Cl loss from Al(CH3)2Cl* to give Al(CH3)2* and Cl* on the Al-terminated (110) facet of Al3Ta already carrying 8.6 C adatoms per nm², supercell area of 1.4 nm² by rev-vdW-DF2 (remark: the layer has a lower arrangement that the search missed; the surface itself rearranges; may include a further rebuilding of the surface; further bonds break past the saddle) → Al-Cl bond length in the transition state (breaking bond) 3.09 angstrom, magnitude of the imaginary vibrational wavenumber at the saddle point, slab kept rigid 95 cm^-1, ZPE correction to the forward barrier -0.02 eV